Calculated properties

DFT (r2SCAN) run on Mg₂ZnGa₅ in Pbam finished: Re εr at 633 nm wavelength = -47, dielectric loss factor ε″ at 633 nm wavelength = 20
DFT (r2SCAN) run on Pd3SnSb2 in P21/m finished: spectral width of the indefinite-permittivity range = 0.00 eV, mean ε2 over 800–2500 nm (interband only, no Drude term) = 42
DFT (r2SCAN) run on iridium in P6₃/mmc finished: unscreened Drude plasma energy = 8.86 eV, smallest principal Drude plasma energy ħω_p = 8.56 eV, −ε′/ε″ (633 nm) = 0.79, absorptance averaged over the solar spectrum in the opaque limit = 23 %, visible transmittance T_vis at a film thickness of 10 nm = 10 %, spectral width of the indefinite-permittivity range = 0.00 eV
r²SCAN+rVV10 run on Ba3ThTe7 in Imm2 finished: EFG Vzz (Th) = -8.94 ×10²¹ V/m², thorium electric field gradient (EFG) asymmetry parameter = 0.29, magnitude of the Th quadrupole coupling constant = 672 MHz, highest-frequency Th NQR line = 198 MHz